In$_{7}$N$_{3}$Sb$_{4}$ (R3) was studied in r2SCAN, where its wavenumber of the lowest-lying optical phonon at the Brillouin zone centre (negative if imaginary) equals 47.42 cm⁻¹. 2H-WSe$_{2}$ (+0.75% biaxial strain in the (0001) plane) was studied in GFN1-xTB (tight binding), where its wavenumber of the lowest-lying optical phonon at the Brillouin zone centre (negative if imaginary) equals 22.99 cm⁻¹.